Simulation summary

According to transition-state theory on optB88-vdW//r2SCAN+rVV10, tricarbonyl(trimethylenemethane)ruthenium adsorbed on a full inhibitor layer of butylphosphonic acid (bound by BuPO3H2 + OH* → PC4H10O3* + H2O; 1.4 per nm²), less one molecule per cell, on a-WO3 with 4.1 OH/nm² (W native oxide model) (supercell area of 1.46 nm²) (remark: not checked against measurements; one patch of a glass that a learned potential made; with estimated vibrations) has a Arrhenius activation energy of molecular desorption (250 °C) of 0.80 eV, a log10 of the rate constant of molecular desorption in s⁻¹ (150 °C) of 8.0, a log10 of the rate constant of molecular desorption in s⁻¹ (250 °C) of 9.9 and a log10 of the rate constant of molecular desorption in s⁻¹ (350 °C) of 11.1.

According to transition-state theory on ωB97M-V//r2SCAN+rVV10, dicarbonyl(cyclopentadienyl)(ethyl)ruthenium adsorbed on a full inhibitor layer of bis(dimethylamino)dimethylsilane (bound by SiMe2(NMe2)2 + H* → SiC4H12N* + C2H7N; 0.7 per nm²) on methyl-functionalized amorphous SiO2 (model of SiOCH) with 2.8 Si-CH3/nm² and 1.4 OH/nm² (supercell area of 1.45 nm²) (remark: not checked against measurements; one patch of a glass that a learned potential made; the slab may have a lower form; with estimated vibrations) has a Arrhenius activation energy of molecular desorption (250 °C) of 0.63 eV, a log10 of the rate constant of molecular desorption in s⁻¹ (150 °C) of 10.4, a log10 of the rate constant of molecular desorption in s⁻¹ (250 °C) of 11.8 and a log10 of the rate constant of molecular desorption in s⁻¹ (350 °C) of 12.8.

At the transition-state theory on r2SCAN+rVV10 level, bis(cyclopentadienyl)cobalt adsorbed on amorphous Al2O3 with 7.2 OH per nm² (1.11 nm² cell) (remark: not checked against measurements; one patch of a glass that a learned potential made; the slab has a lower form) shows a Arrhenius activation energy of molecular desorption (250 °C) of 0.76 eV, a log10 of the prefactor of molecular desorption in s⁻¹ (250 °C) of 16.9, a log10 of the rate constant of molecular desorption in s⁻¹ (150 °C) of 7.9, a log10 of the rate constant of molecular desorption in s⁻¹ (250 °C) of 9.6, a log10 of the rate constant of molecular desorption in s⁻¹ (350 °C) of 10.8 and a log10 of the rate constant of molecular desorption in s⁻¹ (450 °C) of 11.6.

At the transition-state theory on optB88-vdW//r2SCAN+rVV10 level, CF3C2H4SH adsorbed on amorphous HfO2 surface with an OH density of 6.7 nm⁻² (supercell area of 1.19 nm²) (remark: not checked against measurements; one patch of a glass that a learned potential made) shows a Arrhenius activation energy of molecular desorption (250 °C) of 1.07 eV, a log10 of the rate constant of molecular desorption in s⁻¹ (150 °C) of 6.0, a log10 of the rate constant of molecular desorption in s⁻¹ (250 °C) of 8.4, a log10 of the rate constant of molecular desorption in s⁻¹ (350 °C) of 10.0 and a log10 of the rate constant of molecular desorption in s⁻¹ (450 °C) of 11.2.